LiAgB2S4 (I-4) | r²SCANh | energy of mixing from LiBS2 and AgBS2 in the I-42d structure: 2.722 meV/atom
BaMgTl2Cl6 (R-3) | r2SCAN | formation energy: -1.97 eV/atom
Pd5In (R32) | r²SCAN+SOC | formation energy: -0.33 eV/atom
In3AlN3As (Pm) | PBEsol | formation energy: -0.10 eV/atom